Calculated properties

With r2SCAN, we obtain for Ni$_{2}$MgGe (Cmcm) an average atomic basin volume of magnesium from Bader analysis of 5.5 Å3, an average atomic basin volume of nickel from Bader analysis of 16.3 Å3 and an average atomic basin volume of germanium from Bader analysis of 16.1 Å3.
Calculations on Al$_{2}$CuIr$_{2}$FeZr$_{2}$ (P$\bar{4}$m2) with r²SCAN with spin–orbit coupling yield a magnetocrystalline anisotropy constant of 2.09 MJ/m³ and an E$_{MAE}$ of 1.6 meV per magnetic atom.